First-principles data

formula  system  functional  remark  ΔG‡(25 °C, largest rise from reactants or any earlier minimum) [kJ mol⁻¹]
scission of the Si-N bond of Si(NH₂)₂(OH)-N(SiH₃)₂ (a Si3N4 model cluster) by H₂F₃⁻ in aqueous solution  3 further explicit waters, etchant at 1 mol/L, an alternative to the lowest path found, associative path  r2SCAN-D4/SMD//B3LYP-D4  this method missed its lab check; the vibrations don't confirm a saddle; ωB97M-V's Si-N barriers are far below those from measured etch rates  74.7